With HSE03, we obtain for cubic zinc monoselenide in Fm-3m, #225 ((001)-plane biaxial strain: +1%) a near-Fermi-level density of states (DOS, window half-width ≈ 0.2 eV) of 0.194 states/eV per atom, an average v<sub>F</sub> of 4.066 10⁵ m/s, an E<sub>strained</sub> − E<sub>unstrained</sub> of 1.548 meV per atom and a ⟨σ<sub>∥</sub>⟩ (tension positive) of 1.237 GPa.
With CHGNet 0.3.0 (machine-learned potential), we obtain for tetragonal SrCu<sub>2</sub>O<sub>2</sub> in I4<sub>1</sub>/amd, #141 (uniaxially strained by -0.8% along [110]) an E<sub>strained</sub> − E<sub>unstrained</sub> of 0.175 meV per atom and a tension-positive uniaxial stress of -0.457 GPa.
With DFT-PBEsol, we obtain for monoclinic Na<sub>2</sub>Al<sub>2</sub>SSe<sub>3</sub> in C2, #5 (remark: doubtful) a m<sub>h</sub>* (harmonic average over directions) of 0.602 m0.
Calculations on orthorhombic Cd<sub>2</sub>SrS<sub>3</sub> in Immm, #71 with PET-MAD-S 1.6 (machine-learned potential) (remark: without LO-TO splitting) yield a highest Γ-point phonon frequency of 280 cm^-1.
With CHGNet 0.3.0 (machine-learned potential), we obtain for rhombohedral NaCoF<sub>6</sub> in R-3, #148 (lattice fixed to that of NaIrF<sub>6</sub>) a softest optical mode frequency at q = 0 (negative if unstable) of -56.29 cm^-1.
With DFT-PBEsol, we obtain for tetragonal BeInAlS<sub>4</sub> in I-4, #82 a formation enthalpy of -0.91 eV atom⁻¹.
Calculations on fcc palladium (uniaxially strained by +1.6% along [111]) with DFT-PBEsol yield an in-plane ρ<sub>0</sub> × λ (⊥ c) of 3.874 10⁻¹⁶ Ω m², a (ρλ)_c of 4.657 10⁻¹⁶ Ω m², an E<sub>strained</sub> − E<sub>unstrained</sub> of 2.226 meV per atom and a tension-positive uniaxial stress of 3.108 GPa.
With DFT (LDA), we obtain for PbHg3Se2Te2 in Cm a formation enthalpy of -0.17 eV atom⁻¹.
Calculations on CsZnInBr2Cl4 in C2 with HSE06+BSE yield a binding energy E<sub>b</sub> of the lowest-energy direct exciton of 1.329 eV, an energy of the lowest optically active exciton of 3.530 eV and a refractive index at 589 nm including excitonic effects of 1.909.
Calculations on tetragonal Mg<sub>2</sub>La<sub>3</sub>In in P4/mmm, #123 with DFT-PBEsol (remark: doubtful: the average over energy may be far from the value at the Fermi level itself, and can even change the other way) yield a near-Fermi-level density of states (DOS, window half-width ≈ 0.2 eV) of 1.175 states/eV per atom.
Calculations on ZrGeO4 in Cmmm (-1.5% uniaxial strain along [100]) with hybrid DFT (HSE06) yield a calculated energy gap of 3.15 eV.
Calculations on InSnCu4 in F-43m with hybrid DFT (HSE06) yield a softest optical mode frequency at q = 0 (negative if unstable) of 61.09 cm^-1.
With DFT-PBEsol, we obtain for InGa3P4 in R3m a formation enthalpy of -0.33 eV atom⁻¹.
With hybrid DFT (HSE06), we obtain for monoclinic elemental silicon in P2<sub>1</sub>/m, #11 (6 GPa) a calculated energy gap of 0.75 eV. In the lab, Si (Fd-3m) at ambient pressure shows a band gap of 1.17 eV (indirect).
Calculations on Zr2Ru in P-3m1 (on the lattice of Ta2Ru) with rev-vdW-DF2 yield a near-Fermi-level density of states (DOS, window half-width ≈ 0.2 eV) of 1.048 states/eV per atom.
With GAM, we obtain for orthorhombic Ti<sub>3</sub>Ir<sub>2</sub>ZnGaAl<sub>2</sub> in Amm2, #38 a near-Fermi-level density of states (DOS, window half-width ≈ 0.2 eV) of 0.776 states/eV per atom.
With hybrid DFT (HSE06), we obtain for orthorhombic RhGeO<sub>4</sub> in Cmmm, #65 (+2% [010] uniaxial strain, lateral dimensions fixed) a softest optical mode frequency at q = 0 (negative if unstable) of 160.8 cm^-1.
Calculations on monoclinic Ba<sub>2</sub>SrPbPt<sub>2</sub>O<sub>6</sub> in Cm, #8 with vdW-DF-cx yield a calculated energy gap of 0.18 eV.
Calculations on Ba3La in Pmm2 with mBEEF yield a formation enthalpy of 0.19 eV atom⁻¹.
Calculations on trigonal Ti<sub>2</sub>MoS<sub>5</sub>Se in P3m1, #156 with GFN1-xTB (tight binding) (remark: doubtful: it relaxed to a cell whose proportions differ from the given one's by over 8%) yield a volume per atom of 18.0 Å³ per atom.
Calculations on tetragonal BaNiSn<sub>3</sub> in I4mm, #107 with DFT-PBEsol yield a near-Fermi-level density of states (DOS, window half-width ≈ 0.2 eV) of 0.362 states/eV per atom.
Calculations on monoclinic YCuSnSe<sub>2</sub>S in Cc, #9 ((100)-plane biaxial strain: +1.2%) with hybrid DFT (HSE06) yield a calculated energy gap of 1.98 eV.
With DFT (r2SCAN), we obtain for ScAlO3 in R-3c a softest optical mode frequency at q = 0 (negative if unstable) of -202.5 cm^-1, a mean electronic dielectric constant ε<sub>∞</sub> of 4.224, a mean long-wavelength refractive index of 2.055 and an optical birefringence (extraordinary minus ordinary) of -0.092.
With hybrid DFT (HSE06), we obtain for orthorhombic lithium metahafnate in Cmmm, #65 a ρ of 6.293 g/cm^3, a ⟨d<sub>NN</sub>⟩ of 1.972 Å, a lattice parameter a of 4.166 Å, a lattice parameter b of 9.520 Å, a cell parameter along the c axis of 3.199 Å and an average Hf-site bond length (6 nearest neighbors) of 2.087 Å. In experiments on Li2HfO3 (Cc), the density is 6.54 g/cm³ (directly measured, not X-ray density).